Calculated properties

compound  symmetry  system  theory  remark  result
Y6BiSe5  C2/m  -  PBEsol  -  average volume per atom 24 Å³/atom
W3Mo3Al2  R32  -  PBEsol  -  bulk modulus K 254 GPa
Nb₅Mo₃  P4/mmm, No. 123  (110)-oriented surface, 4.5-Å-thick slab  HSE06  -  work function φ 4.5 eV
Sc₂CoAs  Amm2, No. 38  (110)-oriented surface, 7.8-Å-thick slab  HSE06  -  calculated band gap E_g 0.3 eV
Nb₂Al  I4/mcm, No. 140  neutral V_Nb defect, 24-atom simulation cell  r2SCAN  -  mean outward NN displacement Δr around the defect -0.240 Å; largest host-atom relaxation distance 0.446 Å
Y2Si2O7  P21/m  Se substituting for Si (site 2 of 2), 1 in 8  r2SCAN  -  energy of substitution 7.0 eV
MnAu5Zn2  Pbam  neutral Au vacancy (site 1 of 3), 32-atom cell, from the pure elements  PBEsol  -  ΔE_f 0.8 eV
Rh₃Ge₂  P3̄m1, No. 164  Sn_Ge defect, 1 out of 12  HSE06  doubtful  D(E) averaged from about 0.4 eV below to about 0.4 eV above E_F 0.246 states/eV per atom
VSn2  -  (0001) film, about 7 Å thick, with Ge for the outermost Sn  HSE12s  doubtful: the run may have ended in a false, metastable or unconverged electronic or spin state  D(E) averaged from about 0.2 eV below to about 0.2 eV above E_F 0.389 states/eV per atom; spin polarization near E_F -11.59 %; maximum site-projected spin moment 2.624 Bohr magnetons
HfMoO4  I41/amd  (110) surface, 7.0 Å film  PBEsol  -  E_vac − E_CBM 3.2 eV
InCdTiCl₆  P312, No. 149  (112̄0)-oriented surface, 13.2-Å-thick slab  HSEsol  doubtful: it includes the strain energy of another functional's geometry  E_surf 0.1 J/m2
LaYSc₂O₈  Cm, No. 8  -  HSE06  -  calculated band gap E_g 5.2 eV
Y6N5F  C2/m  (010) surface, 10.3 Å film  AM05  -  work function φ 2.1 eV
Nb₃Se₄  P6₃/m, No. 176  Rh_Nb defect, x_Rh = 8.33%  PBEsol  -  D(E) averaged from about 0.4 eV below to about 0.4 eV above E_F 0.437 states/eV per atom
Ba₄Li₃AgCu₄As₈  I4̄2m, No. 121  -  MS0  doubtful: it includes the strain energy of another functional's geometry  formation enthalpy -0.7 eV/atom
Ti₄ZnInN₂  P6̄m2, No. 187  -  HSE06  -  D(E) averaged from about 0.4 eV below to about 0.4 eV above E_F 0.330 states/eV per atom
MgScAu2  P63/mmc  neutral Au vacancy, 32-atom cell  PBEsol  -  D(E) averaged from about 0.4 eV below to about 0.4 eV above E_F 0.574 states/eV per atom
SnPt₂O₆  C2/m, No. 12  -  HISS+SOC  -  calculated direct band gap 4.540 eV; m_h* (harmonic average over directions) 2.449 m₀
BaGe₇As₁₀P₂  P1̄, No. 2  -  r2SCAN  -  formation enthalpy -0.2 eV/atom
Au₅Ag₂Cu  I4/mmm, No. 139  (100)-oriented surface, 10.0-Å-thick slab  HSE06  doubtful: it includes the strain energy of another functional's geometry  E_surf 1.0 J/m2
Sc₃CuZn₃Si₂  P6̄2m, No. 189  -  PBEsol  -  D(E) averaged from about 0.2 eV below to about 0.2 eV above E_F 0.284 states/eV per atom; G_H 75.75 GPa; isotropic Young's modulus in the Voigt–Reuss–Hill (VRH) scheme 184.8 GPa; elastic modulus C11 191.8 GPa; elastic modulus C12 55.58 GPa; elastic modulus C13 75.97 GPa
VPd₄Cu₃  Pmma, No. 51  neutral vanadium-on-Pd antisite defect (site 1 of 2), 32-atom simulation cell  GAM  -  D(E) averaged from about 0.4 eV below to about 0.4 eV above E_F 0.776 states/eV per atom; spin polarization near E_F 41.73 %; net spin magnetisation per cell 10.56 Bohr magnetons; maximum site-projected spin moment 1.872 Bohr magnetons
In₂Al₄As₃Sb₃  P3m1, No. 156  Te_Sb defect (site 3 of 3), 1 out of 12  r2SCAN  -  length of lattice vector a 4.291 Å; lattice parameter c 21.13 Å; mean dopant–neighbour distance over the 4 closest atoms 2.824 Å; volume change per atom 0.587 %
Cu2ZnAl2  Pmmn  -  r2SCAN  -  D(E) averaged from about 0.2 eV below to about 0.2 eV above E_F 0.221 states/eV per atom